DFT results

Sc3Ti2GeSi4 (Cmcm) | GGA-PBE | net magnetization: 0.00 μB/atom
LaRh4Be4 (P42/n) | r²SCAN | mass per unit volume: 7.69 g/cc | cohesive energy: 5.08 eV/atom | D(EF): 0.50 per eV per atom
AlVO3 (R-3) | r²SCAN+U | calculated band gap Eg: 1.37 eV
BaGeB2O6 (P1) | r²SCAN | G: 48.2 GPa | Young's modulus E: 121 GPa
KMnP (P4/nmm) | r²SCAN+rVV10 | compression modulus: 35 GPa
Tm2PdPt5B2 (P4mm) | GGA-PBE | G: 35.3 GPa | Young's modulus E: 99 GPa
Li4Rh2Cd3Sn (R3m) | r²SCAN+rVV10 | atomic volume: 16.4 Å³/atom
NaLu3ZnO6 (R-3c) | r²SCANh | atomic volume: 11.5 Å³/atom
Cs5MnSe4 (I-4) | GGA-PBE | atomic volume: 43.8 Å³/atom
Cs3AgSe2 (Ibam) | r²SCAN | atomic volume: 45.9 Å³/atom
Cs3Bi (Fm-3m) | r²SCAN+rVV10 | mass per unit volume: 5.15 g/cc | energy above the lowest-energy combination of other phases: -108 meV/atom | cohesive energy: 1.76 eV/atom [experiment: density = 4.92 g/cm³ (β)]
MnZn2As2 (P-3m1) | r²SCAN | max. atomic moment: 4.41 μB | μ_0M_s: 0.00 T | absolute spin polarisation at the Fermi level: 0.0 % | energy gain of the FM state over the most stable alternative spin configuration: -31 meV per magnetic atom
RbNaB2O4 (P21/m) | r²SCAN+rVV10 | G: 15 GPa | Young's modulus E: 41 GPa
NaNbO3 (Fd-3m) | r²SCAN | formation energy from the elements: -2.62 eV/atom [experiment: NaNbO3 (orthorhombic, Pbcm): formation enthalpy = -1287 kJ/mol (298 K)]
Rb2LiTaO4 (I-4) | HSE | calculated direct gap Eg^dir: 5.76 eV
NaNi(SO4)F (C2/c) | r²SCAN+U | calculated band gap Eg: 4.52 eV